Computed values

Q: What does ωB97X-D3(BJ) give for the transition state of the gas-phase protolysis MoCl5 + (CH3)3CNH2 → Mo((CH3)3CNH)Cl4 + HCl (doublet path)?
A: The length of the forming H–Cl bond is 1.40 angstrom and the BO_Mayer(H–Cl) of the forming bond is 0.72.

Q: What does transition-state theory on r²SCAN-D4//ωB97M-V give for the gas-phase reaction InCl2(NHEt) → InCl2(NH2) + C2H4 (remark: not checked against measurements)?
A: The log10 of the HPL rate constant k∞ in s⁻¹ at 200 °C is -13.4, the log10 of the HPL rate constant k∞ in s⁻¹ at 300 °C is -8.7 and the log10 of the HPL rate constant k∞ in s⁻¹ at 400 °C is -5.4.

Q: What does transition-state theory on r²SCAN+rVV10 give for the reaction HfCp(NMe2)3 → C11H22HfN3* + H* (by C-H scission; HfCp(NMe2)3 = (cyclopentadienyl)tris(dimethylamido)hafnium) at a full inhibitor layer of CF3COOH (bound by CF3COOH → C2OF3* + O* + ½ H2; 3.4 per nm²) on bare W(110) (1.48 nm² cell, gas at 10 Pa) (remark: not checked against measurements; a product has no bond to the surface, and might desorb; with estimated vibrations)?
A: The lg(k_rev/s⁻¹), T = 250 °C is 7.4.

Task: estimate the rev-vdW-DF2//r²SCAN+rVV10 result for the removal of one surface atom as CuF2(g) on F-covered Cu(111) at a coverage of 6.1 F atoms/nm², starting from the clean surface (simulation cell with a 0.66 nm² cross-section parallel to the surface) (remark: not checked against measurements; an upper bound).
Answer: lowest removal energy found among the sites, with any ligands supplied by the surface 3.82 eV

Q: What does harmonic transition-state theory on rev-vdW-DF2 give for the reaction AlH3(N(CH3)3)* → AlH3* + N(CH3)3* on Al/Ni-terminated NiAl(110) precovered with 22.4 Ni per nm² (0.94 nm² of surface per periodic cell) (remark: this method missed its lab check on clean surfaces' barriers; a bond is so stretched that an adsorbate may be little more than its pieces; an adsorbed state may be short-lived; it may split as it lands; the barrier may be far too high, as the path may not begin at the reactant's lowest pose; only an estimate, as no saddle converged; may be too fast, as any rise to the separated fragments isn't counted)?
A: The decadic logarithm of the forward rate coefficient in s⁻¹ at 200 °C is 2.6, the decadic logarithm of the forward rate coefficient in s⁻¹ at 300 °C is 4.5 and the decadic logarithm of the forward rate coefficient in s⁻¹ at 400 °C is 5.8.

Q: What does RPBE//r²SCAN+rVV10 give for the reaction O(surface) + 2 HBr(g) → 2 Br(surface) + H2O(g) on MgO(100), initially unterminated, after 0.7 O/nm² were exchanged for 2 Br each (simulation cell with a 1.41 nm² cross-section parallel to the surface) (remark: not checked against measurements)?
A: The mean differential reaction energy over the range from zero to this coverage is -0.46 eV.

Task: estimate the r²SCAN+rVV10//rev-vdW-DF2 result for SiCl₂SiCl₃* → SiCl₃* + SiCl₂* on Si-terminated CoSi₂(111) (remark: the same calculation in rev-vdW-DF2 missed its lab check).
Answer: forward activation barrier from the adsorbed reactant 0.54 eV

Q: What does DFT-r2SCAN give for a Zn atom (bonded to 4 O; 2.32 Å from the defect) at interstitial H (charge -1; as a hydroxyl; nearest metals Zn at 2.3 Å, Zn at 2.6 Å, Zn at 2.6 Å, In at 2.7 Å and Zn at 2.9 Å) in a-InGaZnO₄ (cooling rate 3 K/ps) (remark: such values missed their lab check; a learned potential made the glass; metals trap two of the electrons, and in HSE06 such forms are almost never as stable as charge +1; includes a lasting rearrangement of the glass)?
A: The C_Q(⁶⁷Zn) is 11.2 MHz and the ηQ is 0.48.

Task: estimate the DFT-r2SCAN result for Ru at the Σ5 symmetric tilt grain boundary on the (310) plane with [001] tilt axis in fcc Ir (1 solute atom per 0.94 nm²) (remark: only its sign was checked against measurements).
Answer: Rice-Wang embrittlement energy per solute atom, signed negative for embrittlers and positive for cohesion enhancers, solute at its lowest-energy site on either fracture surface 0.02 eV and change in the Griffith work of interfacial separation due to the solute (most stable site on either fracture surface) 0.00 J m-2

Task: estimate the r²SCAN + Landauer transport result for fcc-Al(111)/O/fcc-Al(111) with an interfacial O areal density of 14.5 nm⁻² (listed bottom first, close-packed rows parallel across the junction, the two leads twinned) (remark: this method missed its lab check on sharp joins of pure metals; an idealized interface).
Answer: area-specific resistance 8.38 fΩ m², mean electron reflectance 92.1 % and area-normalised Landauer conductance, G/A 0.1100 ×10¹⁵ S/m²

Task: estimate the DFT-HSE06 result for a vacancy of Ge next to a vacancy of Si in zinc-blende SiGe (F-43m) (an ordered alloy, in its lowest form at each charge) (remark: the spin is unsure; not checked against measurements).
Answer: lowest of the three principal elastic dipole components, charge -1, Fermi level pinned to the VBM (positive = lattice dilation) -38.3 eV, second-largest principal value of the elastic dipole tensor Pij at q = -1 with the Fermi level at the valence band edge (positive sign for expansion) -11.4 eV and largest principal value of the elastic dipole tensor in charge state -1 with the Fermi level at the VBM (positive for lattice expansion) -5.9 eV

Q: What does HSE06 on r²SCAN geometries give for an O atom (neighbours Ga at 1.80 Å (which has 3 O), Ga at 1.85 Å (3 O), Zn at 2.03 Å (4 O); 2.58 Å from the defect) at an O vacancy holding one H (charge -1; as H on metal; the missing O was bonded to 1 Ga and 3 Zn; nearest metals Ga at 1.8 Å, Zn at 1.9 Å, Zn at 2.2 Å, Zn at 2.6 Å and Zn at 3.3 Å) in amorphous In-Ga-Zn oxide (In:Ga:Zn = 1:3:6) (remark: such values missed their lab check; a learned potential made the glass; metals trap two of the electrons, and in HSE06 such forms are almost never as stable as charge +1)?
A: The oxygen-17 quadrupolar coupling C_Q is 4.27 MHz and the ηQ is 0.67.

Q: What does DFT-r2SCAN give for an O atom (neighbours Zn at 1.98 Å (which has 4 O), Zn at 2.03 Å (4 O), In at 2.11 Å (3 O), In at 2.34 Å (5 O); 3.35 Å from the defect) at an O vacancy holding one H (charge 0; as H on metal; the missing O was bonded to 1 In and 2 Zn; nearest metals In at 1.7 Å, Zn at 2.2 Å, Zn at 2.5 Å, Zn at 2.6 Å and Zn at 3.1 Å) in non-crystalline In-Zn oxide of metal composition In:Zn = 1:5 (remark: a learned potential made the glass; this form is never the stable one in HSE06)?
A: The s-projected atomic spin population (PAW sphere) is 0.002 electrons and the p-orbital spin population in the atom's PAW sphere is 0.051 electrons.

Task: estimate the DFT-r2SCAN result for Si3Ge (P-4m2) with Sb on 0.694% of the Si sites (2.5×10²⁰ cm⁻³) (ordered alloy, periodic array of neutral dopants, site beside 2 Si and 2 Ge, at the undoped r2SCAN lattice, site symmetry mm2, no spin-orbit coupling) (remark: the same calculation in HSE06 missed its lab check; another form is close in energy, and other methods may prefer it).
Answer: calculated doping-induced change in the separation of the host-like conduction and valence band edges -0.013 eV

Q: What does optB88-vdW//rev-vdW-DF2 give for the H₂O adsorbate on a tetragonal MoSi₂(112) slab with Si termination and a pre-existing O adlayer of 14.5 atoms nm⁻² (1.24 nm² of surface per periodic cell) (remark: the same calculation in rev-vdW-DF2 missed its lab check on clean surfaces; the surface itself rearranges; the layer has a lower arrangement that the search missed; may include a further rebuilding of the surface)?
A: The surface binding energy of the adsorbate, Eb (negative if bound) is -1.32 eV and the adsorption energy relative to that on the clean surface (positive = destabilized) is -0.90 eV.

Q: What does PBE0-D3(BJ)/SMD//B3LYP-D4 give for the aqueous oxidation of the Si-H bond of Si(SiH3)(PH2)(OH)-H (a cluster model of silicon with phosphorus) by peracetic acid (explicit solvation by 3 further H2O, 1 mol/L etchant, a pathway other than the lowest identified, oxidation proceeding in one step) (remark: this method missed its lab check)?
A: The effective activation Gibbs energy at 25 °C (maximum rise above the lowest preceding minimum, reactants included) is 102.9 kJ mol⁻¹.

Task: estimate the PBE0-D3(BJ) on r²SCAN+rVV10 geometries result for the reaction Si-N + NH3 → Si-NH2 + H-N of one molecule with one Si-N bond in Si₅₂N₅₆H₁₆ supercell representing Si-rich amorphous SiN:H with 13 at% H (one representative 1.71 Å bond, attacked Si coordinated by 1 H and 3 N, leaving N by 3 Si at 115° and 118° to that bond) (remark: the glass is a bond-switching model; the attacked bond doesn't fully break).
Answer: calculated Γ-point band gap of the cell at the transition state 4.01 eV and calculated Γ-point band gap of the product supercell 4.10 eV

Q: What does DFT-r2SCAN give for an O atom (bonded to 3 In at 2.03 to 2.22 Å) in a-In₂O₃ (defect-free quenched configuration #1) (remark: such values missed their lab check; a learned potential made the glass)?
A: The oxygen-17 quadrupolar coupling C_Q is 2.36 MHz and the ηQ is 0.70.

Task: estimate the DFT-HSE06 result for F on Se's site in free-standing monolayer 1T-SnSe2 (remark: a shallow level, mostly set by the cell's size; depends on the cell's size; such values missed their lab check).
Answer: (1+/0) donor level above the valence band 1.15 eV, (1+/0) donor level below the conduction band 0.37 eV and ε(+1/0) − E_vac -5.43 eV

Task: estimate the r²SCAN+rVV10 result for a substrate-free ZrO₂ film with a thickness of 5 cation layers, cut parallel to the (111) plane of the polar Pca21 crystal (polar axis [001], H₂O-covered surfaces (5 H₂O/46 Å² each)) (remark: this method missed its lab check; includes the effect of the field from its faces' net charge).
Answer: ΔE per adsorbed H₂O with respect to the clean film (negative when adsorption is favored) -1.157 eV

Task: estimate the LDA on r²SCAN+rVV10 geometries result for the Mg_Al–Hf_Al complex at a (213̄0)-oriented 180° domain wall in wurtzite-phase AlN (kinked IDB*, kink spacing 2½ cells, migrating by kink motion, charge state 0, defect at fractional coordinates (0.333, 0.667, 0) and (-0.333, 0.333, -0.5) of the nonpolar parent cell, one defect per 82 Å² of wall) (remark: not checked against measurements).
Answer: overall energy barrier for the domain wall to pass the defect, easier direction 1.068 eV, overall energy barrier for the domain wall to pass the defect, harder direction 1.199 eV and intrinsic domain-wall motion barrier (no defect) for the same wall area 0.976 eV

Task: estimate the ωB97M-V//r²SCAN+rVV10 result for the reaction Cd(hfac)2* → Cd vacancy + Cd(hfac)2(g) at a top Cd atom (originally bonded to 7 F) on (111) CdF₂ (simulation cell with a 1.50 nm² cross-section parallel to the surface) (remark: not checked against measurements).
Answer: desorption energy of the etching product 3.95 eV

Task: estimate the CCSD(T)//ωB97X-D3(BJ) result for the gas-phase dissociation TiF3(NH2) → TiF3 + NH2 (remark: not checked against measurements).
Answer: bond dissociation energy D_0 3.62 eV

Task: estimate the PBE0-D3(BJ)//ωB97X-D3(BJ) result for the oxidative addition NiCl₂(g) + Si₂H₆(g) → Ni(SiH₃)₂Cl₂(g) (remark: the same calculation in ωB97M-V missed its lab check on transition metals' reaction enthalpies).
Answer: enthalpy change from reactants to products at 298 K -15.9 kJ mol⁻¹